* ScSi2O6 in C2/m, no. 12: r2SCAN ΔE_f -3.0 eV atom⁻¹
* Al2NbVTe6 in P1, no. 1: r2SCAN+rVV10 ΔE_f -0.5 eV atom⁻¹
* Mg3O2(SeO3) in P21/c, no. 14: r2SCAN+rVV10 ΔE_f -2.2 eV atom⁻¹
* SrTeF6 in P212121, no. 19: r2SCAN ΔE_f -3.0 eV atom⁻¹
* Li2AlV3S8 in C2/m, no. 12: r2SCAN ΔE_f -1.2 eV atom⁻¹
* V2AuGe in Pmmn, no. 59: r2SCAN ΔE_f -0.2 eV atom⁻¹
* YAu3S3 in C2/c: r2SCAN+rVV10 ΔE_f -0.9 eV atom⁻¹
* Ba2CrMnRu2H12 in Pc, no. 7: r2SCANh ΔE_f -0.4 eV atom⁻¹
* SrW4Ge in Pmma, no. 51: r2SCAN ΔE_f -0.2 eV atom⁻¹
* Sn5C in Pc, no. 7: r2SCAN ΔE_f 0.1 eV atom⁻¹
* K2AuBi in Cmcm, no. 63: r2SCAN+rVV10 ΔE_f -0.5 eV atom⁻¹
* Fe3ZnAl4 in Im-3m, no. 229: PBEsol ΔE_f -0.2 eV atom⁻¹